DFT results

1. perovskite SrTiO3 with 4 Ca for Sr in 8 formula units, one quasi-random cell, (001) film clamped to the lattice of SrVO3, space group Pm: DFT (LDA) (remark: not checked against measurements; for one orientation of the dopants) in-plane stress (σxx + σyy)/2 (tensile positive) -4.0 GPa, imposed biaxial strain (positive values are tensile) -1.21 %
2. perovskite SrTiO3 with 4 Ca for Sr in 8 formula units, one quasi-random cell, (001) film at -1% biaxial strain, space group Pm: r²SCAN+rVV10 (remark: not checked against measurements; for one orientation of the dopants) in-plane stress (σxx + σyy)/2 (tensile positive) -2.5 GPa
3. perovskite SrTiO3 with 4 Ca for Sr in 8 formula units, one quasi-random cell, (110) film clamped to the lattice of SrRuO3, space group Pm: DFT (LDA) (remark: not checked against measurements; functionals give different space groups; for one orientation of the dopants) in-plane stress (σxx + σyy)/2 (tensile positive) 4.2 GPa, imposed biaxial strain (positive values are tensile) 1.09 %
4. Ca-doped SrTiO3 perovskite (4 Ca replacing Sr per 8 f.u.), one quasi-random cell, (001) film clamped to the lattice of LaNiO3, space group Pm: DFT-PBEsol (remark: not checked against measurements; for one orientation of the dopants) in-plane stress (σxx + σyy)/2 (tensile positive) -4.6 GPa, imposed biaxial strain (positive values are tensile) -1.75 %